When cubic FePd3 [Fm-3m] is calculated with MACE-MPA-0 (machine-learned potential), the atomic volume is 15.0 Å³/atom.